Calculated properties

According to PET-OMat-S (machine-learned potential), CoAu₃Sn₄ in P3̄m1 has an atomic volume of 21.8 Å^3/atom. According to r2SCAN meta-GGA, Zr₆GeBi₂ in P6̄2m (42% unlike-species pairs, P6̄2m ordering) has a near-Fermi-level density of states (DOS, window half-width ≈ 0.4 eV) of 0.541 states/eV per atom and a ΔE relative to the P6̄2m ordered structure (50% unlike pairs) of 112.0 meV atom⁻¹.